First-principles data

Cs₂SiSe₃ (C2/m), +3.6% [001]/[010] shear strain by GGA-PBEsol -> average nearest-neighbor distance ⟨dNN⟩ 2.691 Å, shortest Cs–neighbor distance in the first coordination shell 3.531 Å, d_max from Cs to its first coordination shell 4.043 Å
TiFeCoNi (Pmm2), on the lattice of MnFeCoNi by GGA-PBEsol -> average nearest-neighbor distance ⟨dNN⟩ 2.339 Å, mean distance d_avg of the 12 nearest atoms from the Ti site 2.472 Å
WSSe, sheet by r²SCAN -> average nearest-neighbor distance ⟨dNN⟩ 2.449 Å, thickness between the outermost atoms 3.394 Å, unit-cell parameter a 6.494 Å, b lattice parameter 11.24 Å, mean distance d_avg of the 6 nearest atoms from the W site 2.473 Å
Sr₃ZrSn₂O₉ (Cmmm), with the lattice vectors of Ba₃ZrSn₂O₉ by GGA-PBE -> average nearest-neighbor distance ⟨dNN⟩ 2.252 Å, mean distance d_avg of the 12 nearest atoms from the Sr site 2.973 Å
Ta₂Mo₂O₁₁ (R-3m), uniaxial ε_[11-20] = +2.25%, ε⊥ = 0 by PBE+D3(BJ) -> average nearest-neighbor distance ⟨dNN⟩ 1.818 Å, shortest Ta–neighbor distance in the first coordination shell 1.924 Å, d_max from Ta to its first coordination shell 2.062 Å
Hg₆S₃Se₂Te (Cm), with the lattice vectors of Cd₆S₃Se₂Te by GGA-PBEsol -> average nearest-neighbor distance ⟨dNN⟩ 2.570 Å, mean distance d_avg of the 4 nearest atoms from the Hg site 2.615 Å
tantalum nitride (P6₃/mmc), with the lattice vectors of MoN by GGA-PBEsol -> average nearest-neighbor distance ⟨dNN⟩ 2.159 Å, mean distance d_avg of the 6 nearest atoms from the Ta site 2.159 Å
chalcopyrite silver indium selenide (I-42d), +2% biaxial (001) strain at constant perpendicular cell length by GGA-PBEsol -> average nearest-neighbor distance ⟨dNN⟩ 2.640 Å, shortest Ag–neighbor distance in the first coordination shell 2.649 Å, d_max from Ag to its first coordination shell 2.649 Å
TaPtS4, sheet, +3% biaxial strain in its plane by GGA-PBE -> average nearest-neighbor distance ⟨dNN⟩ 2.452 Å, thickness between the outermost atoms 2.711 Å, shortest S–neighbor distance in the first coordination shell 2.447 Å, d_max from S to its first coordination shell 2.513 Å
SnC₂O₆ (C2), +1.5% [001]/[010] shear strain by GGA-PBEsol -> average nearest-neighbor distance ⟨dNN⟩ 1.446 Å, shortest O–neighbor distance in the first coordination shell 1.362 Å, d_max from O to its first coordination shell 1.436 Å
ordered In₀.₅Ga₀.₅N (Cm), +3.6% [100]/[010] shear strain by GGA-PBEsol -> average nearest-neighbor distance ⟨dNN⟩ 1.997 Å, shortest Ga–neighbor distance in the first coordination shell 1.923 Å, d_max from Ga to its first coordination shell 2.023 Å
Cd2SSe (R3m), +3% biaxial strain in the (0001) plane, other dimensions held by GGA-PBEsol -> average nearest-neighbor distance ⟨dNN⟩ 2.592 Å, shortest S–neighbor distance in the first coordination shell 2.553 Å, d_max from S to its first coordination shell 2.607 Å
hafnium germanate (P2/c), with the lattice vectors of HfTiO₄ by GGA-PBEsol -> average nearest-neighbor distance ⟨dNN⟩ 1.935 Å, mean distance d_avg of the 6 nearest atoms from the Ge site 1.951 Å
Mn₂GeMoO₇ (Cm), -3% biaxial (001) strain at constant perpendicular cell length by GGA-PBEsol -> average nearest-neighbor distance ⟨dNN⟩ 1.806 Å, shortest Ge–neighbor distance in the first coordination shell 1.739 Å, d_max from Ge to its first coordination shell 1.770 Å
AgCuTl₂S₄ (I-4), with the lattice vectors of AgCuIn₂S₄ by GGA-PBEsol -> average nearest-neighbor distance ⟨dNN⟩ 2.336 Å, mean distance d_avg of the 4 nearest atoms from the Tl site 2.542 Å
ordered AlP₀.₅As₀.₅ (P3m1), +2.4% [0001]/[1-100] shear strain by r²SCAN -> average nearest-neighbor distance ⟨dNN⟩ 2.398 Å, shortest P–neighbor distance in the first coordination shell 2.382 Å, d_max from P to its first coordination shell 2.405 Å
Na2TaNbO6 (R3), +1.5% uniaxial strain along [0001], other dimensions held by GGA-PBE -> average nearest-neighbor distance ⟨dNN⟩ 2.024 Å, d_max from Na to its first coordination shell 2.589 Å
LiGaW2O8 (P2/c), +1.5% shear strain between [001] and [010] by GGA-PBEsol -> average nearest-neighbor distance ⟨dNN⟩ 1.860 Å, shortest Ga–neighbor distance in the first coordination shell 1.917 Å, d_max from Ga to its first coordination shell 2.107 Å
TaWMo₂Si₈ (I-4m2), +3% biaxial (001) strain at constant perpendicular cell length by GGA-PBE -> average nearest-neighbor distance ⟨dNN⟩ 2.639 Å, shortest Mo–neighbor distance in the first coordination shell 2.654 Å, d_max from Mo to its first coordination shell 2.705 Å
HfZr2SiO8 (C222), on the lattice of HfZr2TiO8 by GGA-PBEsol -> average nearest-neighbor distance ⟨dNN⟩ 1.953 Å, mean distance d_avg of the 6 nearest atoms from the Si site 1.875 Å
NiLiSe₂S₂ (P2/m), with the lattice vectors of NiCuSe₂S₂ by GGA-PBEsol -> average nearest-neighbor distance ⟨dNN⟩ 2.261 Å, mean distance d_avg of the 6 nearest atoms from the Li site 2.513 Å
SnSi13 (R3), on the lattice of GeSi13 by r²SCAN -> average nearest-neighbor distance ⟨dNN⟩ 2.342 Å, mean distance d_avg of the 4 nearest atoms from the Sn site 2.538 Å
Ga₆InAlN₈ (P-42m), with the lattice vectors of Sc₆InAlN₈ by GGA-PBEsol -> average nearest-neighbor distance ⟨dNN⟩ 2.056 Å, mean distance d_avg of the 4 nearest atoms from the Ga site 2.072 Å
YScGaN3 (Imm2), on the lattice of YScInN3 by GGA-PBEsol -> average nearest-neighbor distance ⟨dNN⟩ 2.225 Å, mean distance d_avg of the 6 nearest atoms from the Ga site 2.325 Å